Computed values

Calculations on the reaction C2H6* → C2H5* + H* on Ni(111) with harmonic transition-state theory on r2SCAN+rVV10//rev-vdW-DF2 (remark: the same calculation in rev-vdW-DF2 missed its lab check on barriers) yield a log10 of the rate constant of the forward reaction in s⁻¹ at 200 °C of 4.5, a log10 of the rate constant of the forward reaction in s⁻¹ at 300 °C of 5.7, a log10 of the rate constant of the forward reaction in s⁻¹ at 400 °C of 6.5, a log₁₀(k_−1/s⁻¹), reverse step, per site with θ = 1 for each reacting adsorbate, T = 300 °C of 6.1 and a log10 of the reactive sticking coefficient at 300 °C of -5.8.